Task: estimate the r2SCAN+SOC result for the (100) face of tetragonal Nb1 Sn2 (I4/mmm) (7.3 Å film) (remark: doubtful: it includes the strain energy of another functional's geometry).
Answer: surface energy 1.44 J/m²

Task: estimate the MACE-MPA-0 (machine-learned potential) result for the (100) surface of Ta4W4Mo3 (C2/m) (14.3 Å film).
Answer: surface energy 3.21 J/m²

Q: What does DFT (PBEsol) give for the (101) face of tetragonal Mo2 Ni1 (I4/mcm) (9.2 Å film)?
A: The surface energy is 3.07 J/m².

Task: estimate the r2SCAN+rVV10 result for the (111) face of cubic I6 Rb2 Ru1 (Fm-3m) (6.4 Å film) (remark: doubtful: it includes the strain energy of another functional's geometry).
Answer: surface energy 0.14 J/m²

Task: estimate the r2SCAN meta-GGA result for the (11-20) face of hexagonal As1 Au1 Eu1 (P63/mmc) (6.6 Å film).
Answer: surface energy 0.90 J/m²

Task: estimate the PET-OMat-S (machine-learned potential) result for the (11-20) surface of InAl3As4 (P3m1) (10.2 Å film).
Answer: surface energy 0.52 J/m²

Task: estimate the HSE06 hybrid DFT result for the (10-10) surface of Mg5Cu (P-62m) (13.8 Å film) (remark: doubtful: it includes the strain energy of another functional's geometry).
Answer: surface energy 0.85 J/m²

Q: What does DFT (PBEsol) give for the (11-20) surface of Mn2Fe5Co (P3m1) (4.9 Å film) (remark: doubtful: the cells may differ in a second way, such as a distortion that only some of them made, so their differences needn't come from the stated change)?
A: The surface energy is 3.45 J/m².

Task: estimate the HSE06 hybrid DFT result for the (111) surface of AuAg3In8 (Pm-3m) (11.4 Å film) (remark: doubtful: it includes the strain energy of another functional's geometry).
Answer: surface energy 0.54 J/m²

Q: What does DFT (PBEsol) give for the (100) face of tetragonal Bi2 Ti4 V1 (I4/mcm) (10.4 Å film)?
A: The surface energy is 1.50 J/m².

Task: estimate the EAM (force field) result for the (110) face of cubic Al2 Cu1 Pd1 (Fm-3m) (8.5 Å film).
Answer: surface energy 1.12 J/m²

Task: estimate the r2SCAN meta-GGA result for the (100) surface of Pd4Si (P4/nbm) (11.0 Å film).
Answer: surface energy 1.82 J/m²

Q: What does DFT-LDA give for the (10-10) face of trigonal Cu2 Pt3 (P-3m1) (4.7 Å film) (remark: doubtful: it includes the strain energy of another functional's geometry)?
A: The surface energy is 2.68 J/m².

Q: What does r2SCAN meta-GGA give for the (10-10) face of hexagonal Cu4 In1 Mn1 (P63mc) (12.7 Å film)?
A: The surface energy is 1.43 J/m².

Task: estimate the HSE06 hybrid DFT result for the (11-20) face of rhombohedral Ag1 Al3 Ni1 (R3m) (7.1 Å film) (remark: doubtful: it includes the strain energy of another functional's geometry).
Answer: surface energy 1.12 J/m²

Task: estimate the PET-OMat-S (machine-learned potential) result for the (110) face of tetragonal Al2 Co3 W1 (P4/mmm) (7.7 Å film).
Answer: surface energy 2.48 J/m²

Task: estimate the r2SCAN meta-GGA result for the (100) face of tetragonal In1 La2 Ni2 (P4/mbm) (7.5 Å film).
Answer: surface energy 1.11 J/m²

Task: estimate the DFT (PBEsol) result for the (110) face of tetragonal La5 S1 Se4 (I4/mmm) (6.0 Å film).
Answer: surface energy 0.57 J/m²

Q: What does HSE06 hybrid DFT give for the (100) face of tetragonal Ca1 Ir1 Ni1 P2 (I-4m2) (7.9 Å film) (remark: doubtful: it includes the strain energy of another functional's geometry)?
A: The surface energy is 0.96 J/m².

Q: What does HSE06 hybrid DFT give for the (001) face of monoclinic Ga4 O8 Si1 (C2/m) (22.6 Å film)?
A: The surface energy is 1.47 J/m².

Task: estimate the r2SCAN meta-GGA result for the (11-20) face of hexagonal Ir1 Mn2 N1 (P-6m2) (11.9 Å film) (remark: doubtful: the cells may be in different spin or electronic states, so their differences needn't come from the stated change).
Answer: surface energy 0.58 J/m²

Task: estimate the DFT (PBEsol) result for the (110) face of tetragonal Co1 Fe4 Zr5 (P4/mmm) (6.6 Å film).
Answer: surface energy 2.17 J/m²

Q: What does HSE06 hybrid DFT give for the (110) face of monoclinic Bi2 In3 Sr2 (C2/m) (4.7 Å film) (remark: doubtful: it includes the strain energy of another functional's geometry)?
A: The surface energy is 0.39 J/m².

Q: What does HSE06 hybrid DFT give for the (100) face of orthorhombic Ba1 O1 S1 Zn1 (Pca21) (15.6 Å film)?
A: The surface energy is 0.34 J/m².